## calcium and tin co-doped zinc blende GaN, 8.33 at.% Ca and 8.33 at.% Sn on the cation sublattice, zero pressure, one Ga40Ca4Sn4N48 SQS
r²SCAN+rVV10 results
volume per cation site: 24.10 Å³

## gaseous CoCl(OH), name: chloro(hydroxo)cobalt
binary-encounter-Bethe (BEB) theory on G0W0 levels//ωB97X-D3(BJ) results
remark: not checked against measurements
total electron-impact ionization cross section at 100 eV: 8.57 Å²
total electron-impact ionization cross section at 200 eV: 7.43 Å²
total electron-impact ionization cross section at 500 eV: 4.78 Å²
total electron-impact ionization cross section at 1000 eV: 3.03 Å²

## hydroxylated monoclinic HfO2(-111) slab carrying 2.3 bridging and 2.3 terminal OH groups per square nanometer, band of the symmetric C-H stretch of CH3 bonded to Al (one mode per cell) at the reacting site after the step O-H* + AlMe3 → O-AlMe2* + CH4, 1.3 nm² supercell
r²SCAN+rVV10 results
remark: not checked against measurements; the product may have lower forms
infrared intensity (per cell, field normal to the surface): 4.2 km/mol

## BN [F-43m], C on B's site next to O on N's site, charge -1, spin 1/2, about Cs symmetry, nucleus: B with 4 N at 1.55 to 1.61 Å, 2.6 Å from the atom with the most spin, mean of 2 alike
PBEsol on HSE06 geometries results
isotropic ¹¹B hyperfine coupling a: 19.2 MHz
axial ¹¹B hyperfine coupling b (A∥ = a + 2b): 2.13 MHz
quadrupole coupling eQVzz/h of ¹¹B: 0.41 MHz
net spin on the atom (in its Voronoi cell): 0.018 electrons

## SiO2(101) (α-cristobalite, 4.9 single silanols/nm²), band of the O-H stretch of weakly hydrogen-bonded OH bonded to Si (the higher in wavenumber of 2 such; 2 modes per cell) at the reacting site before the step O-H* + Hf(NEtMe)4 → O-Hf(NEtMe)3* + HNEtMe, 1.6 nm² supercell
GGA-PBEsol results
remark: not checked against measurements; rough, from few k-points
infrared intensity (per cell, summed over both in-plane directions): 790 km/mol

## the aqueous cleavage of the Si-O bond of Si(OH)2F-OSiH3 (a cluster model of SiO2) by HF, 4 further explicit waters, etchant at 1 mol/L, an alternative to the lowest path found, associative path
DLPNO-CCSD(T)/CBS//B3LYP-D4 plus ωB97M-V/SMD solvation results
remark: this method missed its lab check
Gibbs energy barrier at 25 °C (largest rise from the reactants or any minimum reached first): 48.7 kJ/mol

## InGaZnO4 in the amorphous phase, O atom (bonded to 3 Ga; 2.48 Å from the defect) at an O vacancy holding one H (charge -1; as H on metal; the missing O was bonded to 1 In, 2 Ga and 1 Zn; nearest metals Ga at 1.5 Å, Zn at 1.7 Å, In at 2.4 Å, Ga at 2.5 Å and Ga at 2.9 Å)
r²SCAN results
remark: such values missed their lab check; a learned potential made the glass; it may ionize in a larger cell; metals trap two of the electrons, and in HSE06 such forms are almost never as stable as charge +1
quadrupole coupling C_Q of ¹⁷O: 5.16 MHz
field-gradient asymmetry η: 0.13

## amorphous Ga-Zn oxide (Ga:Zn = 1:1), O atom (bonded to 3 Ga at 1.86 to 1.99 Å), defect-free, quenched sample 6
r²SCAN results
remark: such values missed their lab check; a learned potential made the glass
quadrupole coupling C_Q of ¹⁷O: 5.66 MHz
field-gradient asymmetry η: 0.45

## a-GaZnO (Ga:Zn = 1:5), O atom (bonded to 4 Zn; 2.86 Å from the defect) at interstitial H (charge +1; as a hydroxyl; nearest metals Zn at 2.5 Å, Zn at 2.5 Å, Ga at 2.7 Å, Zn at 2.9 Å and Zn at 3.3 Å)
r²SCAN results
remark: such values missed their lab check; a learned potential made the glass
quadrupole coupling C_Q of ¹⁷O: -1.38 MHz
field-gradient asymmetry η: 0.81

## Pr-doped monoclinic ZrO2 (P21/c) with Pr on 18.8% of cation sites and charge-compensating vacancies on 4.69% of O sites, zero pressure, one Zr26Pr6O61 SQS
r²SCAN+rVV10 results
remark: not checked against measurements
mean optical permittivity: 4.71

## (111) surface of silicon with one F atop every top-layer Si atom, etch step (*Si)3Si• + PF5(g) → (*Si)3SiF + PF4(g) (the dangling bond taking F from PF5), surface unit cell of 1.15 nm²
HSE06-D3(BJ)//r²SCAN+rVV10 with a CCSD(T) cluster correction results
remark: not checked against measurements; a structure isn't fully relaxed
adsorption energy before reaction (negative if bound): -0.21 eV
reaction energy (from the separated reactants to the separated products): 0.06 eV
reaction energy (from the separated reactants to the adsorbed products, before desorption): -0.12 eV

## otherwise H-terminated diamond(001)-(2×1) surface, reaction H(g) + SiH2Cl* → SiH2* + HCl(g) (abstraction by a radical) at a surface C atom, with an H-terminated C neighbour, 1.01 nm² supercell
rev-vdW-DF2//r²SCAN+rVV10 results
remark: not checked against measurements
adsorption energy before reaction (negative if bound): -0.10 eV
reaction energy (from the separated reactants to the separated products): 0.12 eV
reaction energy (from the separated reactants to the adsorbed products, before desorption): -0.02 eV
desorption energy of the gaseous product: 0.14 eV

## polar orthorhombic (Pca21) ZrO2 with C on 3.12% of the anion sites and compensating vacancies on 3.12% of the O sites, stress-free, Zr32C2O60 cell
HSE06 on r²SCAN+rVV10 geometries results
remark: not checked against measurements
calculated band gap (counting any defect levels): 3.3 eV

## pristine Mo(110), band of the antisymmetric stretch of H bonded to Mo and Si (mixed with the symmetric stretch of H bonded to Mo and Si; one mode per cell) at the reacting site before the step SiH2* → SiH* + H* (earlier: SiH4 dissociates at its bond to H, then the fragment gives H to the face), 1.1 nm² supercell
r²SCAN+rVV10 results
share of the named motion in the band: 61 %

## the reaction TaH3Cp2(g) + 2 SiCl4(g) + 25/6 H2(g) → TaSi2(s) + 10/3 CH3CCH(g) + 8 HCl(g)
rev-vdW-DF2 results
remark: this method missed its lab check, putting depositions too far uphill
electronic reaction energy: 9.75 eV
reaction free energy with each gas at 1 bar (200 °C): 6.05 eV
reaction free energy with each gas at 1 bar (300 °C): 5.27 eV
reaction free energy with each gas at 1 bar (400 °C): 4.50 eV

## a-GaZnO (Ga:Zn = 2:1), O atom (of a hydroxyl; neighbours Ga at 1.89 Å (which has 4 O), Zn at 2.03 Å (4 O), Zn at 2.35 Å (3 O); H at 1.002 Å; 1.0 Å from the defect) at interstitial H (charge -1; as a hydroxyl; nearest metals Ga at 2.5 Å, Zn at 2.5 Å, Zn at 2.5 Å, Zn at 2.6 Å and Ga at 2.7 Å)
LAK on r²SCAN geometries results
remark: such values missed their lab check; a learned potential made the glass; metals trap two of the electrons; includes a lasting rearrangement of the glass; the sign means little, as η is near 1
quadrupole coupling C_Q of ¹⁷O: -4.69 MHz
field-gradient asymmetry η: 0.82